MnO2 (space group Pnnm, orthorhombic), neutral manganese vacancy, 24 atoms/cell by DFT-r2SCAN → near-Fermi-level density of states (DOS, window half-width ≈ 0.4 eV) 0.432 states/eV per atom, spin polarization near E_F -19.57 %, total spin moment m_s of the cell 4.057 μB, largest on-site spin moment 2.568 μB
Mn2Fe4Ni (space group R-3m, rhombohedral) by MACE-MPA-0 (machine-learned potential) → Hill-averaged shear modulus G_H 74.81 GPa, Young's modulus E in the Hill approximation 181.2 GPa, elastic modulus C11 227.1 GPa, elastic modulus C12 53.59 GPa, elastic modulus C13 20.23 GPa, elastic modulus C33 301.2 GPa
Zn4S3Te (space group I-42m) by DFT-HSE06 → heat of formation -0.82 eV/atom
Au2Sn3 (0001) (space group P63/mmc, hexagonal), 19.7 Å thick film by PET-MAD-S 1.6 (machine-learned potential) → E_surf 0.65 J m-2
TaS2 (space group R-3m, rhombohedral) by r2SCAN-L → near-Fermi-level density of states (DOS, window half-width ≈ 0.4 eV) 0.479 states/eV per atom
sulphotsumoite (Bi3Te2S), niobium on the bismuth site (next to 3 S), 1 out of 18 by HSEsol → calculated HOMO-LUMO gap 0.089 eV, total spin moment m_s of the cell 2 μB, largest on-site spin moment 0.983 μB
IrO2 (space group Pa-3, cubic), cadmium on the iridium site, 12.5% Cd doping by DFT-r2SCAN → near-Fermi-level density of states (DOS, window half-width ≈ 0.4 eV) 0.591 states/eV per atom
trigonal K2SiH6 by PET-OMAD-S (machine-learned potential) → Hill-averaged shear modulus G_H 15.07 GPa, Young's modulus E in the Hill approximation 35.91 GPa, elastic modulus C11 58.53 GPa, elastic modulus C12 12.70 GPa, elastic modulus C13 7.59 GPa, elastic modulus C33 22.20 GPa